Simulation summary

Within r2SCAN+rVV10, La2Sc3S6 [C2/m] is found to have a magnetization M of 0.00 μ_B/atom.
zirconium germanate [I41/amd, #141] was studied in r²SCAN, where its formation energy per atom equals -2.78 eV atom⁻¹.
Within r2SCAN+rVV10, the (001) surface of HKTe [Pbca, #61] is found to have a surface formation energy of 0.15 J/m2.
NbO6Sr2V [I4/m, #87] was studied in r2SCAN+U with independent particles and r2SCAN+U's gap, where its polarization-dependent absorption edge shift equals 0.06 eV, its high-frequency dielectric constant ε∞ in the independent-particle approximation equals 5.69, its optical absorption coefficient α at 589 nm equals 0.05 per μm and its photovoltaic efficiency limit for an absorber thickness of 30 nm equals 0.9 %.
Within r²SCAN, CaCu2NaO4 [I4/mmm, #139] is found to have a calculated band gap Eg of 0.00 eV.
half-Heusler GeIrTa (gap: own, wavelength: 365, period: 100, width: 30, height: 150) was studied in r2SCAN with the gap of VASP's r2SCAN, with independent particles, where its film refractive index at 365 nm equals 4.44 and its Im(ñ) of the film at 365 nm equals 3.18.
Within HSE, alpha-Fe2O3 [R-3c] (wavelength: 193) is found to have a n(193 nm, HSE06) of 2.02 and a Δn at 193 nm (HSE06 bands) of 0.144.
MoB3As5 [P3m1] (temperature: 300, mass of: Mo, mass: 184.0) was studied in Boltzmann equation in r2SCAN, with Mo's mass set to 184, where its share of κ_lat due to interband phonon tunnelling at 300 K (r2SCAN, Boltzmann equation, mass substitution on one element) equals 0.00 %, its four-phonon contribution to the total scattering rate of heat-carrying phonons at 300 K with one element's mass modified (BTE, r2SCAN) equals 7.0 %, its phonon mean free path at 50% cumulative lattice thermal conductivity at 300 K (BTE, r2SCAN, one element's mass changed) equals 202.2 nm, its BTE-calculated LTC along the a axis at 300 K using r2SCAN with one element assigned a different mass equals 104.58 W m⁻¹ K⁻¹, its phonon thermal conductivity along the b axis at T = 300 K from r²SCAN Boltzmann transport calculations with the mass of one atomic species modified equals 104.58 W m⁻¹ K⁻¹ and its r²SCAN Boltzmann transport lattice thermal conductivity κ_lat along c at 300 K with an artificial mass for one element equals 26.75 W m⁻¹ K⁻¹.
arsenic triselenide [C2/m, #12] was studied in HSE, where its calculated band gap Eg equals 1.06 eV. In the lab, As2Se3 (amorphous) shows an optical gap of 1.76 eV (298 K, Tauc gap).
Within r²SCAN, C7LiO2Ti8 [P-3m1, #164] (spin-orbit: if heavy) is found to have a line resistivity at 8 nm linewidth and 300 K (square cross-section, r2SCAN with any spin-orbit coupling correction) of 48.6 μΩ-cm.
Au3NiO6 [C2/c, #15] was studied in r2SCAN+U, where its formation energy per atom equals -0.38 eV atom⁻¹.
Within r2SCAN+U, Ni4MnO5 [I4/m] is found to have a magnetization M of 0.00 μ_B/atom.
Within r2SCAN, from the optical spectrum, ZnAl5 [P63/mmc] is found to have a ħω_p (Drude) of 8.84 eV.
Within r2SCAN+rVV10, K4La4S11SeTl8 [Pm, #6] is found to have a volume per atom of 31.4 A^3/atom.
Mo2O3(PO4)2 [Pc] was studied in r2SCAN+U, where its calculated minimum direct band gap equals 2.72 eV and its calculated band gap with SOC equals 2.69 eV.
Within HSE, osarsite (AsOsS) (temperature: 300) is found to have a lattice contribution to the thermal conductivity at 300 K, maximum over all directions (Boltzmann transport, HSE06) of 55.49 W m⁻¹ K⁻¹, a HSE06-BTE average κ_lat at 300 K with no isotope scattering of 49.28 W m⁻¹ K⁻¹, a HSE06-BTE ratio of four-phonon to total scattering for heat-conducting modes at T = 300 K of 1.4 %, a thermal-conductivity-weighted median phonon mean free path at 300 K from HSE06 BTE calculations of 172.3 nm, an a-axis lattice thermal conductivity at 300 K (BTE, HSE06) of 47.06 W m⁻¹ K⁻¹ and a κ_lat along the b axis at 300 K from the phonon Boltzmann equation in HSE06 of 43.00 W m⁻¹ K⁻¹.
MgMnS2 [Pmn21, #31] was studied in HSE, where its calculated minimum direct band gap equals 3.72 eV.
Within r²SCAN, C4NbTa3 [R-3m, #166] is found to have a crystal density of 12.73 g/cm^3, a decomposition energy (negative if stable) of 7 meV/atom, a cohesive energy of the solid of 8.27 eV atom⁻¹ and a DOS at the Fermi level of 0.32 per eV per atom.
Within derived from AMSET without the carriers' screening of phonons (r2SCAN's bands fitted to HSE06's, with spin-orbit coupling), and from the phonons' Boltzmann equation (r2SCAN), AlAuCuGaTe4 [I-4, #82] (temperature: 600, bands: hse06, carriers: holes, doping: 19) is found to have a ZT_max (p-type, T = 600 K, κph scaled from 300 K) of 1.16.
Within r2SCAN+rVV10, from the optical spectrum, AsTa2 [Pnnm, #58] is found to have a ħω_p (Drude) of 2.81 eV.
Pb2Se5 [C2] was studied in r2SCAN+rVV10, where its volume per atom equals 28.5 A^3/atom.
Within r²SCAN, Mg2Y [I4/mmm, #139] is found to have a modulus of rigidity (G) of 24 GPa and a Young's modulus (Y) of 61 GPa.
Within r²SCAN, the (001) surface of Ag5B2Ti2 [Pmmn, #59] is found to have a work function φ of 4.10 eV.
HgS2 [C2/c, #15] was studied in r²SCAN, where its modulus of rigidity (G) equals 7 GPa and its Young's modulus (Y) equals 18 GPa.